At the r2SCAN+rVV10//rev-vdW-DF2 level, the surface reaction CH2CHO_ads → CH2CO_ads + H_ads on single-crystal Ru(0001) (remark: the same calculation in rev-vdW-DF2 missed its lab check) shows an E_a from the adsorbed reactant of 0.20 eV.

At the RPBE//rev-vdW-DF2 level, δ-Ni2Si(100) (axes b < a < c), Ni-terminated: cyclo[CH2CH2CH2CH2CH]* → cyclo[CH2CH2CH2CHCH]* + H* shows an E_a from the adsorbed reactant of 0.09 eV.

At the optB88-vdW//rev-vdW-DF2 level, the reaction MoH2(Cp)* → MoH2* + (Cp)* on Si-terminated tetragonal MoSi2(112) (remark: the same calculation in rev-vdW-DF2 missed its lab check; a much lower path may exist; the saddle is mainly another motion than the bond's breaking) shows an E_a from the adsorbed reactant of 1.62 eV.

According to r2SCAN+rVV10//rev-vdW-DF2, the formation of CH3CCH2* and H* from CH3CHCH2* on the Mo/N-terminated β-Mo2N(001) slab (remark: the same calculation in rev-vdW-DF2 missed its lab check) has an E_a from the adsorbed reactant of 0.48 eV and an E_TS relative to the gas-phase reactant of -1.24 eV.